Simulation summary

| crystal | symmetry | functional | remark | total magnetic moment per atom [Bohr magnetons per atom] | experiment |
|---|---|---|---|---|---|
| Cu1 Mn1 P2 Se6 | P1 | r2SCAN+rVV10 | - | 0.40 | - |
| low-pressure Mg₃BN₃ | - | r2SCAN+rVV10 | - | 0.00 | - |
| gamma2-Mn₅Al₈ | R3m | r²SCAN | - | 0.28 | - |
| As1 Cs4 H1 | Pmmm | HSE06 | the magnetic order is undecided | 0.21 | - |
| Bi3 Cu1 Hf5 | P6₃/mcm | r²SCAN | - | 0.00 | - |
| HfMnAl | Cmcm | r²SCAN | - | 0.00 | - |
| Au2 Ca1 Cd5 | Immm | r²SCAN | - | 0.00 | - |
| Cu1 F1 Sr1 Te1 | P4/nmm | r²SCAN | - | 0.00 | - |
| O7 V2 Y2 | Fd3̄m | r²SCAN | - | 0.18 | - |
| Pd1 Sb1 Sr1 | Pnma | r²SCAN | - | 0.00 | - |
| PbVF6 | P-1 | r²SCAN | the magnetic order is undecided | 0.12 | - |
| MgSnF4 | C2 | r2SCAN+rVV10 | - | 0.00 | - |
| Cd2 O3 Zn1 | Imm2 | r²SCAN | - | 0.00 | - |
| LaCoO3 | C2/c | HSE06 | - | 0.40 | LaCoO3 (phase not stated): saturation moment per atom 0.14 μB (epitaxial film under tensile strain) |
| Co1 Mg1 | Fd3̄m | r²SCAN | - | 0.80 | - |
| KMgBO3 | P213 | r²SCAN | - | 0.00 | - |
| Al8 Cu4 Y1 | I4/mmm | r²SCAN | - | 0.00 | - |
| As1 La1 Te1 | Pnma | r²SCAN | - | 0.00 | - |
| Be1 Cr1 La3 S7 | P6₃ | r²SCAN | - | 0.00 | - |
| In4 O12 Pb3 | P1̄ | r2SCAN+rVV10 | - | 0.00 | - |
| NaCaSiO3(OH) | P21 | r2SCAN+rVV10 | - | 0.00 | - |
| Al2 I1 Li1 Te3 | Cm | r2SCAN+rVV10 | - | 0.00 | - |
| I2 Na1 O4 Sb3 | Amm2 | r²SCAN | - | 0.00 | - |
| Ge1 Sb4 Se4 | P3̄m1 | optB86b-vdW | - | 0.00 | - |
| As4 Eu1 Sr2 | Fdd2 | r²SCAN | the magnetic order is undecided | 1.00 | - |
| AgGa5S8 | P-42m | HSE06 | - | 0.00 | - |
| Cd1 Hg2 S1 Te2 | Imm2 | r2SCAN+rVV10 | - | 0.00 | - |
| C6 Mg1 N6 Na4 S6 | P3̄1c | r²SCAN | - | 0.00 | - |
| sigma-phase Ta₂Al | - | r²SCAN | - | 0.00 | - |
| α-LiMgP | - | r2SCAN+rVV10 | - | 0.00 | - |
| beta-CrPO₄ | Cmcm | HSE06 | - | 0.00 | - |
| Ce1 K2 Mn1 O4 | P2/m | r2SCAN+U | - | 0.00 | - |